crystal & space group & system & functional & density of states within about 0.4 eV of the Fermi energy [states/eV per atom] \\
\hline
InGa2P2Sb & P3m1 & neutral Sb vacancy, 24-atom cell & TPSS & 0.214 \\